Computed values

CNbTa [P3m1] was studied in r²SCAN, where its 300 K resistivity of 8-nm-wide square nanowires calculated with the r²SCAN functional equals 46.8 μΩ cm. Within r²SCAN, Li2SnTl [Fm-3m] is found to have a crystal density of 6.87 g/cc, an energy relative to competing phases of 23 meV per atom, a cohesive energy E_c of 2.41 eV per atom and an electronic density of states at the Fermi level N(E_F) of 0.32 per eV per atom.